We ran optB88-vdW//r2SCAN+rVV10 on the reaction Hf(NO3)4 → Hf(NO3)3* + NO3* at a full inhibitor layer of aniline (bound by aniline + OH* → C6H6N* + H2O; 4.2 per nm²), less one molecule per cell, on amorphous HfO2 with 6.7 OH per nm² (1.19 nm² cell) (remark: not checked against measurements; from a constrained structure, not a true saddle; one patch of a glass that a learned potential made) and found that its E_TS relative to the separated reactants is -0.40 eV, its activation barrier relative to the adsorbed state is 0.59 eV and its shift of the transition-state energy by the inhibitor, inhibited less uninhibited surface, each at its best site is 1.70 eV.